{"formula": "gaseous BiO", "case": "name: bismuth monoxide", "xc": "binary-encounter-Bethe (BEB) theory on Hartree-Fock orbitals with an ωB97M-V threshold", "remark": "not checked against measurements", "kiz (Maxwellian, Te = 2 eV) [m³/s]": 4.9e-16, "kiz (Maxwellian, Te = 3 eV) [m³/s]": 2.8e-15, "kiz (Maxwellian, Te = 5 eV) [m³/s]": 1.3e-14, "kiz (Maxwellian, Te = 10 eV) [m³/s]": 5.2e-14}
{"formula": "clean (100)-oriented TiN surface", "case": "MoOF4 adsorbed on a full inhibitor layer of acetic acid (bound by AcOH → C2H3O2* + ½ H2; 5.6 per nm²), 1.78 nm² supercell, gas pressure 10 Pa", "xc": "transition-state theory on rev-vdW-DF2//r2SCAN+rVV10", "remark": "not checked against measurements; each molecule is taken to wait as the bound ion; its electronic state is in doubt; the adsorbed precursor is ionized, so this holds only at about one per cell; with estimated vibrations", "log10 of the equilibrium fractional coverage by the intact molecule at 400 °C, ignoring reactions": -4.8}